We ran r2SCAN on titanium-doped GeO2 in the rutile (P42/mnm) structure (Ti on 6.25% of Ge sites, 2.2×10²¹ Ti atoms per cm³) (periodic array of neutral dopants, at the undoped r2SCAN lattice, no spin-orbit coupling) (remark: not checked against measurements) and found that its mean energy of the second-lowest Ti d level in the conduction band relative to the VBM is 5.91 eV, its E_min − E_VBM of the second-lowest Ti d level in the conduction band is 5.21 eV, its top of the second-lowest Ti d-derived conduction-band level, measured from the valence band maximum is 6.88 eV, its filling of the second-lowest Ti d level in the conduction band is 0.0 % and its localisation on Ti of the next-to-lowest Ti d level in the conduction band is 36 %.